Crystal, Case, Functional, Remark, net Ir gain per ALD cycle at a substrate temperature of 100 °C [atoms/nm²], net Si gain per ALD cycle at a substrate temperature of 100 °C [atoms/nm²]
"thermal ALD of IrSi on Si-terminated IrSi(011) (axes b < a < c) from Ir(CH2CHCH2)3, then SiCl4, then H2", "doses: 10 Pa for 2 s then 100 Pa for 10 s then 100 Pa for 10 s, with 5 s purges", a mean-field microkinetic model on r²SCAN+rVV10//rev-vdW-DF2 (worse than guessing on published processes), "this model missed its lab check; growth from the precursor alone may be false; the model has no sink for the precursor's carbon, so any that stays limits growth; no growth of IrSi, with solid C favoured; that may be false, as this functional puts deposition too far uphill", 0.00, 0.00